Simulation summary

| Formula | Space group | Case | Theory | Remark | Result |
|---|---|---|---|---|---|
| CoNiCl$_6$ | No. 162 | uniaxially strained by +3% along [0001] | MS-PBEl | - | spin polarization P close to the Fermi level 99.97 %; maximum site-projected spin moment 0.996 μB |
| CoAg$_2$Cu | No. 123 | - | DFT-HSE06 | doubtful | spin polarization P close to the Fermi level -14.32 % |
| Y$_2$TiPd$_6$ | No. 191 | - | DFT-HSE06 | - | spin polarization P close to the Fermi level 12.56 % |
| CeZnIn | No. 194 | - | DFT-PBEsol | - | spin polarization P close to the Fermi level 56.06 %; maximum site-projected spin moment 0.654 μB |
| Hf$_3$Zr$_2$CrN$_6$ | No. 10 | uniaxially strained by +2% along [100] | DFT-PBEsol | - | spin polarization P close to the Fermi level -6.14 %; uniaxial stress (+ tensile, − compressive) 6.312 GPa |
| NbMoTi$_2$O$_8$ | No. 21 | - | MS2 | - | spin polarization P close to the Fermi level 76.54 %; maximum site-projected spin moment 2.165 μB |
| V$_2$SSe$_3$ | No. 31 | under biaxial strain of +3% in the (001) plane | r²SCAN+rVV10 | - | spin polarization P close to the Fermi level 66.84 %; maximum site-projected spin moment 1.371 μB; elastic strain energy 12.90 meV atom⁻¹; average in-plane stress (tensile positive) 3.296 GPa |
| Co$_4$Mg$_3$Ge | No. 123 | pressure: 10 GPa | DFT-PBEsol | - | spin polarization P close to the Fermi level -48.65 % |
| Na$_3$K$_3$Zn$_2$NiO$_6$ | No. 157 | - | DFT-PBEsol | - | spin polarization P close to the Fermi level -35.82 %; maximum site-projected spin moment 1.648 μB |
| Hf$_2$VS$_6$ | No. 148 | pressure: 2 GPa | vdW-DF2 | - | spin polarization P close to the Fermi level 93.98 %; maximum site-projected spin moment 1.206 μB |
| Mn$_5$Sn$_2$Si | No. 65 | - | BEEF-vdW | - | spin polarization P close to the Fermi level -44.15 %; maximum site-projected spin moment 2.725 μB |
| Ce$_2$AgAuSi$_2$ | No. 156 | uniaxially strained by -4.5% along [1-100] | DFT-PBEsol | - | spin polarization P close to the Fermi level 69.63 %; maximum site-projected spin moment 0.702 μB; elastic strain energy 17.92 meV atom⁻¹; uniaxial stress (+ tensile, − compressive) -5.791 GPa |
| NiGeS3 | P-31m | - | rev-vdW-DF2 | - | spin polarization P close to the Fermi level 24.39 %; maximum site-projected spin moment 0.272 μB |
| Cs$_2$KTiF$_6$ | No. 225 | under biaxial strain of -0.75% in the (111) plane | DFT-PBEsol | - | spin polarization P close to the Fermi level 100 %; maximum site-projected spin moment 0.799 μB; average in-plane stress (tensile positive) -0.283 GPa |
| CeCuIn2 | Cmcm | on the lattice of CePdIn2 | DFT-PBEsol | - | spin polarization P close to the Fermi level 80.35 %; maximum site-projected spin moment 0.712 μB |
| EuAgSF | P4/nmm | - | DFT-r2SCAN | - | spin polarization P close to the Fermi level 98.24 %; maximum site-projected spin moment 6.509 μB |
| EuZnIn | No. 44 | under biaxial strain of +1.6% in the (001) plane | DFT-PBEsol | - | spin polarization P close to the Fermi level 70.42 %; maximum site-projected spin moment 6.826 μB; elastic strain energy 3.300 meV atom⁻¹; average in-plane stress (tensile positive) 1.330 GPa |
| NbMn3Te4 | P-43m | - | DFT-PBEsol | - | spin polarization P close to the Fermi level -65.23 %; maximum site-projected spin moment 3.748 μB |
| PuIn2 | Fd-3m | - | DFT-r2SCAN | - | spin polarization P close to the Fermi level 69.10 %; G$_{VRH}$ 33.13 GPa; VRH Young's modulus 83.94 GPa; elastic constant C$_{11}$ 106.5 GPa; elastic constant C$_{12}$ 36.72 GPa; elastic constant C$_{44}$ 32.02 GPa |
| Mn$_3$CoPtNi | No. 99 | - | DFT-PBEsol | - | spin polarization P close to the Fermi level 19.22 %; maximum site-projected spin moment 3.498 μB |
| BaV3O8 | C2/m | +1% biaxial strain in the (001) plane | BEEF-vdW | - | spin polarization P close to the Fermi level 90.75 %; maximum site-projected spin moment 0.863 μB |
| Lu2IrCo | P4/mmm | on the lattice of Sc2IrCo | revTPSS | doubtful | spin polarization P close to the Fermi level 32.96 %; maximum site-projected spin moment 0.636 μB |
| Mn$_6$NiBi$_2$ | No. 189 | -3% equibiaxial strain in (10-10), other strain components zero | optB88-vdW | doubtful | spin polarization P close to the Fermi level 26.50 % |
| pyrite-type MnTe$_2$ | - | - | DFT (LDA) | doubtful: differences from other cells or methods may come from unequal k-meshes, smearings or other settings | spin polarization P close to the Fermi level -31.38 % |